We ran r2SCAN+rVV10 on the band of the free N-H stretch of hydrogen-bonded NH2 bonded to Si (one mode per cell) at the reacting site before the step N-HfCl(NH2)2* + NH3 → N-Hf(NH2)3* + HCl (earlier: HfCl4 binds at N-H and loses Cl as HCl, then NH3 replaces the grafted group's Cl with NH2, releasing HCl (twice)) on (0001)-oriented β-Si₃N₄ with 6.0 NH₂ and 6.0 NH surface species per nm² (1.5 nm² cell) (remark: such values missed their lab check in r2SCAN+rVV10) and found that its harmonic frequency ω is 3549 1/cm and its harmonic wavenumber after deuteration (H → D) is 2601 1/cm.
When an O atom (bonded to 3 In and 1 Zn; 3.40 Å from the defect) at interstitial H (charge -1; as a hydroxyl; nearest metals Zn at 2.4 Å, Zn at 2.5 Å, In at 2.7 Å, In at 2.8 Å and In at 3.0 Å) in amorphous In-Zn oxide (In:Zn = 2:1) is calculated with LAK on r2SCAN geometries (remark: such values missed their lab check; a learned potential made the glass; metals trap two of the electrons, and in HSE06 such forms are almost never as stable as charge +1; includes a lasting rearrangement of the glass), the ¹⁷O QCC (C_Q) is 2.45 MHz.
When the reaction NiCp(NO)* → Ni(NO)* + (Cp)* on Ni/Si-terminated NiSi(111) precovered with 5.2 CH3 per nm² (1.16 nm² cell) is calculated with optB88-vdW//rev-vdW-DF2 (remark: the same calculation in rev-vdW-DF2 missed its lab check on clean surfaces' barriers; the layer rearranges into a higher form than its reference, and a lower one may exist; an adsorbed state may be short-lived; a lower path may have been missed), the reaction barrier measured from the adsorbed reactant is 1.74 eV.
We ran HISS on O interstitial near the interface of noncrystalline SiO₂ on noncrystalline InGaZnO₄ (model 2) (6.3 Å into the amorphous InGaZnO4 from interface 2, bonded to 1 Ga + 1 In + 1 Zn at charge +2, bonded to 1 Ga + 1 In + 1 Zn at charge -2) (remark: one site in one model; the same calculation in HSE06 missed its lab check) and found that its thermodynamic transition level ε(+2/+1) relative to the valence band maximum of amorphous InGaZnO₄ is 1.23 eV.